DFT results

Q: What does DFT-r2SCAN give for Y$_3$Sc$_2$InSb$_6$ (P3m1, no. 156)?
A: The bulk elastic modulus is 63 GPa.

Task: estimate the PET-OMat-S (machine-learned potential) result for NbSi$_5$C$_6$ (P3m1, no. 156).
Answer: bulk elastic modulus 199 GPa

Q: What does MACE-MPA-0 (machine-learned potential) give for PdNi$_3$Si$_8$ (Cmmm, no. 65)?
A: The G$_{Hill}$ is 32.48 GPa, the VRH Young's modulus is 90.80 GPa, the ν$_H$ is 0.398, the isotropic aggregate V$_P$ is 6.236 km/s, the aggregate shear-wave velocity V$_S$ is 2.570 km/s and the elastic-constant Debye temperature T$_D$ is 357.0 K.

Task: estimate the DFT (LDA) result for PbSi$_2$CGe$_2$ (P3m1, no. 156) (+0.8% biaxial strain in the (0001) plane).
Answer: D(E) averaged from about 0.2 eV below to about 0.2 eV above E$_F$ 0.256 states/eV per atom

Task: estimate the PET-OMat-S (machine-learned potential) result for Ga$_2$PSb (P$\bar{4}$m2, no. 115).
Answer: stiffness matrix element C44 43.31 GPa

Task: estimate the PBEsol+U result for Li$_2$FeP$_2$S$_6$ (P312, no. 149) (+1% biaxial strain in the (0001) plane).
Answer: net spin moment 0.36 μ_B/atom

Task: estimate the DFT-PBEsol result for an isolated sheet of Sn$_2$GeSe$_6$ (+1.5% biaxial strain in its plane).
Answer: ionisation energy 5.98 eV

Q: What does DFT-PBE give for MgZn$_4$S$_4$Se (R3m, no. 160) (+3% uniaxial strain along [0001])?
A: The electron band mass is 0.17 m0.

Task: estimate the rigid-ion Morse (force field) result for Sr$_2$ZrTiO$_6$ (P4/mmm, no. 123) (at 10 GPa).
Answer: cell volume per atom 12.6 Å3/atom

Task: estimate the SevenNet-l3i5 (machine-learned potential) result for Li$_{16}$Sb$_2$N$_8$O (R$\bar{3}$, no. 148).
Answer: lowest zone-centre optic mode frequency (negative when imaginary) 120.9 cm-1

Q: What does DFT-HSE06 give for alpha-quartz GeO2 (P3121) (+1.5% uniaxial strain along [11-20])?
A: The theoretical bandgap is 5.05 eV.
In experiments on unstrained GeO2 (hexagonal, quartz type, P3121), the band gap is 6.6 eV.

Task: estimate the PET-OMAD-S (machine-learned potential) result for Al$_2$Sc$_3$N$_5$ (Immm, no. 71).
Answer: bulk elastic modulus 218 GPa

Task: estimate the GFN1-xTB (tight binding) result for Ge$_3$C (P$\bar{4}$m2, no. 115) (remark: without LO-TO splitting).
Answer: maximum zone-center phonon frequency (no LO-TO splitting) 442 cm-1

Q: What does DFT-r2SCAN give for CoPt2NiSi4 (Pm)?
A: The D(E) averaged from about 0.2 eV below to about 0.2 eV above E$_F$ is 0.243 states/eV per atom.

Task: estimate the LAK result for β-GaN.
Answer: theoretical lowest direct bandgap 2.313 eV
When GaN (F-43m) is measured, the band gap is 3.28 eV (zincblende).

Task: estimate the DFT-PBE result for FeCo$_2$Pt (Cm, no. 8).
Answer: min. Co–1NN distance 2.498 Å and distance from cobalt to the furthest atom in its first coordination sphere 2.749 Å

Q: What does DFT-HSE06 give for Sc$_2$InGaO$_6$ (Cm, no. 8)?
A: The theoretical lowest direct bandgap is 4.735 eV.

Q: What does DFT-r2SCAN give for alpha-V2O5 (Pmmn) (+3% biaxial strain in the (100) plane, other dimensions held)?
A: The hole conductivity effective mass (directional harmonic mean) is 3.088 m0, the strain energy is 10.45 meV per atom and the mean biaxial stress (tension positive) is 4.529 GPa.

Task: estimate the PET-OMAD-S (machine-learned potential) result for Mg$_5$ZnO$_6$ (C2/m, no. 12) (+2.4% biaxial strain in the (001) plane, other dimensions held).
Answer: strain energy 11.97 meV per atom and mean biaxial stress (tension positive) 7.798 GPa

Task: estimate the SevenNet-l3i5 (machine-learned potential) result for ZrTiO2 (P-6).
Answer: lowest zone-centre optic mode frequency (negative when imaginary) 119.4 cm-1

Task: estimate the GW (G0W0 from PBE) result for ReO3-type WO$_3$ (-1% biaxial strain in the (001) plane).
Answer: theoretical lowest direct bandgap 2.001 eV
Experimentally, unstrained WO3 (P21/c) has a smallest direct gap of 3.5 eV (direct optical gap, photoelectrochemical).

Task: estimate the rigid-ion Morse (force field) result for CaSrSn$_2$O$_6$ (P4/mmm, no. 123) (at 6 GPa).
Answer: cell volume per atom 12.7 Å3/atom

Q: What does PBE+D3 give for Ga2SeS (P63mc) (-1% uniaxial strain along [1-100])?
A: The hole conductivity effective mass (directional harmonic mean) is 0.321 m0, the strain energy is 0.692 meV per atom and the uniaxial stress (+ tensile, − compressive) is -0.867 GPa.

Q: What does DFT (LDA) give for Sr$_2$AuP (Cmcm, no. 63)?
A: The cell volume per atom is 28.6 Å3/atom.